Compound  Symmetry  Theory  Remark  Result
Li$_2$HPO$_3$·H$_2$O  P2$_1$/c  HSE06  -  calculated lowest direct bandgap 7.92 eV; calculated E$_{gap}$ with SO coupling 7.92 eV
CsCdMnCl$_5$  C2/c  r2SCAN+U+rVV10  -  effective hole mass along a direction tilted 3° from the normal to the b–c plane 1.3 m0; hole mass 3° off the c-axis 6.3 m0
La$_2$AuIn$_7$  P4mm  r2SCAN  -  calculated E$_{gap}$ with SO coupling 0.00 eV
V12Ga3As  Pmmm  r2SCAN  -  calculated energy band gap 0.0 eV
cementite-type Cr$_3$C  -  r2SCAN  -  bulk modulus B 194 GPa
La$_8$Ge$_3$SbTe$_4$  R$\bar{3}$m  r2SCAN+rVV10  -  ε′(633 nm) 7.1; ε$_2$ at 633 nm 7.4
MgZr$_4$N$_5$  I4/m  r2SCAN  metallic, and in good metals electrons carry most of the heat  κ$_e$ at 300 K (Wiedemann–Franz, PBEsol) 47 W/mK; Pugh's ductility index (B/G) 1.45; longitudinal acoustic velocity 8.48 km s⁻¹; transverse wave speed c$_T$ 5.08 km s⁻¹; average speed of sound 5.62 km s⁻¹; Θ$_D$ 736 K; minimum phonon thermal conductivity 2.0 W/mK
C$_{12}$H$_{10}$Cl$_2$CsN$_2$O$_4$  P$\bar{1}$  r2SCAN+rVV10  -  m$_e$* 1.80 m0
PuIClF  R3m  r2SCAN+rVV10  -  electron DOS mass m$_{de}$ 17 m0; effective density of states in the conduction band at 300 K 1.8e+21 per cm³; separation between the lowest conduction band and the next one of the same spin 0.06 eV; energy separation to the opposite-spin conduction band minimum 1.59 eV; effective mass of holes 19 m0; m*$_{DOS}$,h 10 m0
BaLaSn2  Cmcm  r2SCAN  -  N_5d(E$_F$) of Ba in states/(eV·Ba atom) 0.57; N_5d(E$_F$) of La in states/(eV·La atom) 0.61; N_4f(E$_F$) of La in states/(eV·La atom) 0.093; N_5s(E$_F$) of Sn in states/(eV·Sn atom) 0.016; N_5p(E$_F$) of Sn in states/(eV·Sn atom) 0.23
CrMnSb$_2$  P$\bar{3}$m1  r2SCAN  -  product of resistivity and electron mean free path along the least favourable axis 18.8 ×10⁻¹⁶ Ω m²; transport spin polarisation 79 %
Ra$_2$Sc$_2$O$_5$  Pbam  r2SCAN  -  electron DOS mass m$_{de}$ 1.2 m0; effective density of states in the conduction band at 300 K 3.4e+19 per cm³; energy distance from the lowest conduction band to the next 0.02 eV; effective mass of holes 4.2 m0; m*$_{DOS}$,h 6.0 m0; valence band effective density of states N$_v$ at 300 K 3.7e+20 per cm³
YAg$_6$F$_{12}$  R$\bar{3}$  HSE06  -  calculated lowest direct bandgap 0.33 eV
Ti$_2$CoNiIr$_2$Ga$_2$  P$\bar{4}$m2  r2SCAN  -  Ti-site V$_{zz}$ -0.28 ×10²¹ V/m²; EFG asymmetry parameter η at the Ti site 0.94; unsigned quadrupole coupling constant (QCC) of Ti 1.70 MHz; highest Ti NQR frequency 0.330 MHz; Co-site V$_{zz}$ -0.02 ×10²¹ V/m²; Ga-site V$_{zz}$ -0.24 ×10²¹ V/m²
Ba(O2)F  Cm  r2SCAN  -  E$_{form}$ -2.3 eV atom⁻¹
Hf$_3$PdAl$_3$  Cmcm  r2SCAN  -  N_5d(E$_F$) of Hf in states/(eV·Hf atom) 0.80; N_4d(E$_F$) of Pd in states/(eV·Pd atom) 0.21; N_3p(E$_F$) of Al in states/(eV·Al atom) 0.17